InGaZnO<sub>4</sub> in the amorphous phase, O atom (bonded to 3 In and 1 Ga; 3.47 Å from the defect) at an O vacancy holding two H (charge 0; as two H on metals; the missing O was bonded to 1 In, 1 Ga and 1 Zn; nearest metals Ga at 1.9 Å, Zn at 2.3 Å, In at 2.5 Å, Ga at 2.8 Å and Ga at 3.1 Å) | r²SCAN (remark: not checked against measurements; a learned potential made the glass; includes a lasting rearrangement of the glass; with the core hole its sign may differ) | initial-state contribution to the O 1s binding energy shift from the average over O atoms in the defect-free film 0.09 eV | O 1s binding energy shift in the initial-state approximation, relative to the same atom without the defect -0.10 eV